According to r²SCAN, the (110) Fe₂VAl surface [Fm3̄m, no. 225] (spin polarization neglected) has a surface energy of 3.30 J/m².

According to r²SCAN, the (111) Li₃AuZnAlAs₃ surface [C222₁, no. 20] has a surface energy of 0.56 J/m².

According to r²SCAN, the (111) NaPrFeAlO₆ surface [P2₁/m, no. 11] has a surface energy of 1.16 J/m².

At the r2SCAN+D3 level, the (112̄0) facet of trifluorosulfonium tetrafluoroborate ((SF₃)(BF₄)) [P6₃mc, no. 186] shows a surface energy of 0.15 J/m².

At the r²SCAN level, the (201̄) Al₃AsS₃ surface [Cm, no. 8] (remark: may be polar) shows a surface energy of 0.70 J/m².

At the r²SCAN level, the (11-1) surface of LiZr3TaN6 [C2] shows a surface energy of 1.11 J/m².

At the r²SCAN level, the (101̄4) LiScS₂ surface [R3̄m, no. 166] shows a surface energy of 0.51 J/m².

At the r²SCAN level, the (101̄4) KYTe₂ surface [R3̄m, no. 166] shows a surface energy of 0.31 J/m².

At the r²SCAN level, the (145̄0) Zn₃Ti₄N₇ surface [R3, no. 146] shows a surface energy of 1.55 J/m².

At the r2SCAN+rVV10 level, the (310) Zn₃BeSe₄ surface [P4̄3m, no. 215] shows a surface energy of 0.78 J/m².

At the r2SCAN+rVV10 level, the (101̄) InSi₂P surface [P2₁, no. 4] shows a surface energy of 1.12 J/m².

At the r²SCAN level, the (101̄0) MnAl₆C₄ surface [P3̄m1, no. 164] shows a surface energy of 1.48 J/m².